Computed values

Q: What does HSE06 on r2SCAN geometries give for an In atom (neighbours O at 2.06, 2.13, 2.16, 2.32 and 2.34 Å; nearest metal Zn at 2.98 Å; 2.13 Å from the defect) at an O vacancy (charge +1; the missing O was bonded to 2 In, 1 Ga and 1 Zn; nearest metals Ga at 1.9 Å, In at 2.1 Å, Zn at 2.5 Å, In at 2.7 Å and Ga at 3.0 Å) in amorphous In-Ga-Zn oxide (In:Ga:Zn = 1:1:2) (remark: not checked against measurements; a learned potential made the glass; this method's Ga and In couplings were 30 to 70% too small in two measured radicals; the isotropic part lacks core polarization; this form is never the stable one in HSE06)?
A: The isotropic ¹¹⁵In hyperfine coupling is 857 MHz, the principal ¹¹⁵In hyperfine value (smallest in size) is 824 MHz, the principal ¹¹⁵In hyperfine value (middle in size) is 827 MHz and the principal ¹¹⁵In hyperfine value (largest in size) is 919 MHz.

Task: estimate the rev-vdW-DF2 result for Ru(chd)(CO)3 adsorbed on Ru(10-11) (chd: 1,3-cyclohexadiene) (remark: this method missed its lab check on binding energies; some starts fell apart, so it may be short-lived).
Answer: harmonic free energy of adsorption at 10 Pa (200 °C) -3.04 eV, harmonic free energy of adsorption at 10 Pa (300 °C) -2.71 eV and harmonic free energy of adsorption at 10 Pa (400 °C) -2.39 eV